Computed values

Crystal & Symmetry & Method & Result \\
\hline
MgHg3SeTe2S & Pm & r2SCAN meta-GGA & density 6.662 g/cm³; avg. NN distance r_NN 2.637 Å; lattice parameter a 7.669 Å; b lattice parameter 4.449 Å; c-axis length 7.679 Å; interaxial angle β in the conventional cell 109.3 ° \\
orthorhombic Ni3MnCo4B4 & Amm2 & r2SCAN meta-GGA & density 8.049 g/cm³; avg. NN distance r_NN 2.077 Å; lattice parameter a 4.216 Å; b lattice parameter 7.093 Å; c-axis length 7.036 Å; average bond length from Ni to its 15 closest atoms 2.464 Å \\